Computed values

Within r2SCAN+rVV10, amorphous HfO2 with 6.7 OH per nm², after replacing 3.3 OH per nm² by Cl (1.20 nm² cell) (remark: a rebuilt layer, which a real surface needn't reach; from a provisional projection; one patch of a glass that a learned potential made) is found to have an ICOHP(Cl-Hf), mean for added Cl bonded to 1 Hf of -4.23 eV and a mean ICOBI per Cl–Hf bond, added Cl with 1 Hf neighbors of 0.68.